DFT results

formula & case & method & remark & excess s-electron population in the atomic sphere over that of the same atom in the absence of the defect \\
\hline
InGaZnO4 in the amorphous phase & In atom (with a share of the trapped electrons; neighbours O at 2.13, 2.21, 2.32 and 2.35 Å; nearest metal Zn at 2.89 Å; 3.44 Å from the defect) at an O vacancy holding one H (charge -1; as H on metal; the missing O was bonded to 1 In, 1 Ga and 2 Zn; nearest metals Ga at 1.7 Å, Zn at 2.0 Å, Zn at 2.4 Å, In at 3.1 Å and Ga at 3.2 Å) & r2SCAN & a learned potential made the glass; it may ionize in a larger cell; metals trap two of the electrons, and in HSE06 such forms are almost never as stable as charge +1 & 0.16 \\